formula	space group	theory	result
YScTeO6	P-31c	r²SCAN shifted to the HSE06 gap	long-wavelength refractive index 1.88; ε_inf 3.55; optical constant n at 589 nm 1.91; optical anisotropy Δn in the long-wavelength limit 0.073; 589 nm birefringence 0.078; V_d 45
hexagonal Tm3Ni7B2	P63/mmc	r2SCAN	Bader partial charge averaged over Tm sites 1.46 e; Bader partial charge averaged over Ni sites -0.53 e; Bader partial charge averaged over B sites -0.35 e
L10 MgIn	-	r2SCAN	imaginary part of the interband dielectric function at 0.5 eV 4.3; imaginary part of the interband dielectric function at 0.75 eV 3.1; imaginary part of the interband dielectric function at 1 eV 13; imaginary part of the interband dielectric function at 1.25 eV 36; imaginary part of the interband dielectric function at 1.5 eV 16; imaginary part of the interband dielectric function at 2 eV 31
rhombohedral CuMn3Cr8Se16	R3m	r2SCAN	calculated width of the forbidden gap in the insulating spin sub-band 1.65 eV
Ag2MnF8	P-3m1	HSE06	calculated direct gap E_g^dir 2.45 eV
tetragonal Bi2CmO4Cl	P4/mmm	r²SCAN shifted to the HSE06 gap	calculated absorption onset relative to the band gap 1.34 eV; direct absorption edge (α = 10 μm⁻¹) 4.42 eV; α_dir(589 nm) 0.00 per μm; ideal solar cell efficiency for a 0.5 μm thick absorber with direct absorption only 4.7 %
tetragonal Ni2RhCu	P4/mmm	r2SCAN	3d-projected local density of states at the Fermi level per eV per nickel atom 0.68; 4d-projected local density of states at the Fermi level per eV per rhodium atom 0.66; 3d-projected local density of states at the Fermi level per eV per copper atom 0.15
hexagonal CaPd3Cu2	P6/mmm	r2SCAN	EFG V_zz (Ca) 1.38 ×10²¹ V/m²; (V_xx − V_yy)/V_zz at the Ca site 0.00; magnitude of the Ca quadrupole coupling constant 1.37 MHz; highest-frequency Ca NQR line 0.293 MHz; EFG V_zz (Pd) -7.41 ×10²¹ V/m²; (V_xx − V_yy)/V_zz at the Pd site 0.70